sodium–bromine neutral-atom pair in isolation, lowest electronic state found, relative to the separate atoms by scalar-relativistic r²SCAN (remark: not checked against measurements) => interaction potential at an internuclear distance of 1.1 Å 43.72 eV, interaction potential at an internuclear distance of 1.2 Å 30.07 eV, interaction potential at an internuclear distance of 1.3 Å 20.74 eV, interaction potential at an internuclear distance of 1.4 Å 13.94 eV, interaction potential at an internuclear distance of 1.5 Å 8.814 eV, interaction potential at an internuclear distance of 1.6 Å 4.964 eV
a-InGaZnO4 at a low density of 5.53 g/cm³, Zn atom (neighbours O at 1.85, 1.96, 1.99 and 2.04 Å; nearest metal In at 3.08 Å; 3.91 Å from the defect) at interstitial H (charge 0; as H on metal; nearest metals Zn at 1.7 Å, Zn at 1.7 Å, Ga at 3.0 Å, Zn at 3.3 Å and In at 3.4 Å) by LAK on r²SCAN geometries (remark: a learned potential made the glass; the structure isn't a minimum in HSE06; this form is never the stable one in HSE06) => s-orbital spin population in the atom's PAW sphere 0.003 electrons, on-site p spin magnetisation within the PAW radius 0.004 electrons, d spin density integrated over the atom's PAW sphere 0.012 electrons
SiH2(OH)-Ge(SiH3)3 cluster model of SiGe at the second transition state of silicon–germanium bond scission by HF2⁻ in aqueous medium, 3 further explicit waters, etchant at 1 mol/L, associative path; at this point: Si-Ge breaks by B3LYP-D4/C-PCM (remark: the vibrations don't confirm a saddle) => Si-Ge bond distance (bond to the leaving group) 3.575 angstrom, magnitude of the imaginary frequency ν‡ 16 1/cm
the gas-phase reaction Hf(OH)3 → Hf(OH)2 + OH by PBE0-D3(BJ) (remark: not checked against measurements) => ΔH_diss(298 K) of the bond 521.4 kJ mol⁻¹, ΔS(298 K, 1 bar) for the reaction 125 J/(mol K)
L21 Ru2NbAl, averaged over orientations, single crystal with fully diffuse surfaces by PBEsol + a Boltzmann size-effect model (remark: not checked against measurements; its bulk resistivity comes from a calculation that missed its lab check; it has a gap in HSE06, so may be no metal) => line resistivity at 295 K (5 nm CD, aspect ratio 1) 198 μΩ·cm, line resistivity at 295 K (10 nm CD, aspect ratio 1) 114 μΩ·cm, line resistivity at 295 K (20 nm CD, aspect ratio 1) 70.4 μΩ·cm, line resistivity at 295 K (50 nm CD, aspect ratio 1) 43.9 μΩ·cm
HfZrO4 [Pc, #7], Cu_Hf, net spin 3 μB at charge +2 and 4 μB at charge +1, in a metastable form at charge +2 by r2SCAN (remark: the same atoms are lower as another defect; may be a broken-symmetry spin state; one charge is never the lowest (negative U); the spin is unsure; one charge would lose its carrier to a band; such values missed their lab check) => effective harmonic phonon energy of the q = +2 potential energy curve in the +2/+1 configuration coordinate diagram 18 meV, Franck–Condon shift d_FC in charge state +1, from the geometry of charge state +2 0.51 eV, Huang–Rhys factor for lattice relaxation after the charge-state change +2 → +1, evaluated in charge state +1 11, effective harmonic phonon energy of the q = +1 potential energy curve in the +2/+1 configuration coordinate diagram 30 meV, PL FWHM (0 K, electron capture, initial charge +2) 0.38 eV
bulk LaF3 [P-3c1], etch reaction LaF3(s) + 3 CH4(g) → La(CH3)3(g) + 3 HF(g) by rev-vdW-DF2//r²SCAN+rVV10 (remark: only r2SCAN+rVV10 has a lab check's verdict) => net reaction energy per atom removed 12.38 eV
an interstitial O2 molecule in amorphous Ga-Zn oxide (Ga:Zn = 2:1), at a site beside a void where it rests at charge 0 as a triplet O2 molecule, with O bonded to no metal, and O bonded to no metal by r2SCAN (remark: a learned potential made the glass; not checked against measurements, and a related check on crystals missed; one site in one model) => (−2/0) charge transition level below the CBM 0.44 eV, (−1/0) charge transition level below the CBM 0.61 eV, (−2/−1) charge transition level below the CBM 0.27 eV
sodium–zinc neutral-atom pair in isolation, lowest electronic state found, head-on collision, by centre-of-mass energy by scalar-relativistic MP2 (remark: not checked against measurements) => minimum interatomic separation R_min in a collision at 1000 eV 0.4328 angstrom, minimum interatomic separation R_min in a collision at 3000 eV 0.2852 angstrom
the C40 VSi2(0001) / 7 Cl atoms per nm² / C40 VSi2(0001) junction, listed from the bottom up, close-packed rows parallel by LDA + Landauer transport (remark: the same calculation in r2SCAN missed its lab check on sharp joins of pure metals; an idealized interface; its magnetic state is unsure) => RA of the spin-up channel alone 13.4 fΩ m², spin-down RA product 13.5 fΩ m²
magnesium–bromine neutral-atom pair in isolation, lowest electronic state found, relative to the separate atoms by scalar-relativistic r²SCAN (remark: not checked against measurements) => interaction potential at an internuclear distance of 0.5 Å 868.0 eV, interaction potential at an internuclear distance of 0.7 Å 295.8 eV, interaction potential at an internuclear distance of 0.8 Å 178.8 eV, interaction potential at an internuclear distance of 0.9 Å 113.8 eV, interaction potential at an internuclear distance of 1 Å 75.69 eV, interaction potential at an internuclear distance of 1.1 Å 51.85 eV
gas-phase dissociation GeF4(NH3)⁺ (in loosely held pieces) → GeF3(NH3) + F⁺ by ωB97M-V//ωB97X-D3(BJ) (remark: not checked against measurements) => D(0 K) 12.29 eV
amorphous oxide of In and Zn in the atomic ratio 1:3, In atom (bonded to 5 O and 1 H; to 6 O without the defect; 1.84 Å from the defect) at an O vacancy holding two H (charge 0; as two H on metals; the missing O was bonded to 2 In and 2 Zn; nearest metals Zn at 1.9 Å, Zn at 2.3 Å, In at 2.4 Å, In at 2.6 Å and Zn at 2.7 Å) by HSE06 on r²SCAN geometries (remark: such values missed their lab check, which had only other elements; a learned potential made the glass; includes a lasting rearrangement of the glass) => ¹¹⁵In NMR quadrupolar coupling parameter C_Q 132 MHz
polar Pca2₁ phase of HfO2 with 12.5 cat.% Fe and compensating vacancies on 3.12% of O sites, stress-free, one quasi-random Hf28Fe4O62 cell, single domain, axis 1 the long one and 3 along the polarization as counted from fluorite by r2SCAN (remark: not checked against measurements) => elastic stiffness C44 77 GPa, elastic stiffness C55 59 GPa, elastic stiffness C66 91 GPa
bare Mo(110) vs. amorphous Si3N4 (4.3 nm⁻² NH2, 4.3 nm⁻² NH), initial uptake of MoO2Br2 after the inhibitor aniline (100 Pa; a full layer wherever it stays), precursor at 10 Pa by transition-state theory on rev-vdW-DF2//r²SCAN+rVV10 (no better than guessing on published processes) (remark: this method missed its lab check on sticking probabilities; first steps on ideal surfaces, not a film's selectivity; one patch of a glass that a learned potential made; the slab has a lower form; this approach missed its lab check on selectivity) => orders of magnitude by which uptake on Mo(110) is faster than on Si3N4 at 250 °C -11.8, orders of magnitude by which uptake on Mo(110) is faster than on Si3N4 at 400 °C -10.3, orders of magnitude by which uptake on Mo(110) is faster than on Si3N4 at 550 °C -9.0
α-AlF3(01-12) with one added AlF3 unit, reaction Al(NMe3)2* + 3 F* → AlF3(NMe3)2(g) at the added Al atom (originally bonded to 5 F), 1.92 nm² cell by ωB97M-V//r²SCAN+rVV10 (remark: not checked against measurements; a state may be metastable) => desorption energy of the etching product 2.59 eV
fragmentation of adsorbed SiIOH into OH and SiI adspecies on Si-terminated t-MoSi2(112) by RPBE//rev-vdW-DF2 (remark: not checked against measurements; the surface itself rearranges) => energy of reaction with all species adsorbed separately -0.35 eV
substrate-free ZrO2 film with a thickness of 8 cation layers, cut parallel to the (101) plane of the polar Pca21 crystal, polar axis c, with 4 H2O taken up on each face per 37 Å² cell by r²SCAN+rVV10 (remark: not checked against measurements; it may have no barrier to the lower form; only metastable) => average bond distance in metal layer 7 counting from the positively polarised surface 2.144 angstrom, average bond distance in metal layer 8 counting from the positively polarised surface 2.139 angstrom
amorphous WO3 with 4.1 OH per nm² (a model of tungsten's native oxide), reaction C2H5O* → C2H4 + O* + H* at a full inhibitor layer of ethanol (bound by EtOH + OH* → C2H5O* + H2O; 3.4 per nm²), 1.46 nm² cell by transition-state theory on HSE06-D3(BJ)//r²SCAN+rVV10 (remark: r2SCAN+rVV10 missed its lab check on layers' densities and losses; a lower path may exist; may be too low, as electrons probably enter the slab's coarsely sampled conduction band; one patch of a glass that a learned potential made; with estimated vibrations) => log10[k₊ (s⁻¹)] for the forward reaction at 250 °C -3.7
a free-standing (001) film of 6 cation layers cut from θ (C2/m) Al2O3, indexed on a 11.8 × 2.9 × 5.6 Å cell, 2×1 cell, with 2 × (O replaced by 2 F) on each face per 34 Å² cell by r²SCAN+rVV10 (remark: not checked against measurements; the k-mesh can miss a band edge) => ionisation energy I (mean of top and bottom faces) 10.22 eV, E_vac − E_CBM averaged over both faces 4.38 eV, theoretical bandgap (counting any surface states) 5.84 eV
Y–Ga co-doped polar o-phase Hf0.5Zr0.5O2 (Pca2_1) with Y on 6.25% and Ga on 6.25% of cation sites, compensated by vacancies on 3.12% of O sites, stress-free, one quasi-random Hf14Zr14Y2Ga2O62 cell by PBEsol => ⟨ε^S⟩, static relative permittivity 24.7, ε_a at fixed strain (static, long axis) 20.8, ε_22(0), electronic plus ionic, at fixed strain 24.6, ε_c at fixed strain (static, polar axis) 28.8
amorphous SiO2 with 4.1 OH per nm², band of the antisymmetric N-C stretch of CH3 bonded to N (mixed with the rock of CH3 bonded to N; one mode per cell) at the reacting site before the step O-H* + O-Hf(C5H5)(NMe2)2* → (O)2Hf(C5H5)(NMe2)* + HNMe2 (earlier: HfCp(NMe2)3 binds at O-H and loses NMe2 as HNMe2), 1.5 nm² cell by PBEsol (remark: not checked against measurements; one small patch, and a learned potential made the glass) => IR intensity per cell with the field normal to the surface 3.5 km/mol
NiAl [Pm-3m], Ti migration by the vacancy mechanism, on Al's site, paired with a vacancy of Al by r2SCAN (remark: not checked against measurements; an upper bound; activation energies built on it missed their lab check) => 3D migration barrier 2.08 eV, peak energy of the highest impurity–vacancy exchange step, measured from the most strongly bound impurity–vacancy pair 1.84 eV
the second transition state in the aqueous cleavage of the Si-N bond of Si(NH2)2F-NHSiH3 (a cluster model of silicon nitride) by HF with H3O⁺, 3 further explicit waters, etchant at 1 mol/L, its parts already together, associative path; at this point: Si-O forms by ωB97M-V/SMD//B3LYP-D4 => Wiberg bond order between the central Si and the leaving N 0.79, intrinsic atomic orbital (IAO) charge on the Si center 1.90 e, IAO partial charge of the leaving nitrogen atom -1.20 e, Wiberg bond index (WBI) for the incipient Si–O bond 0.07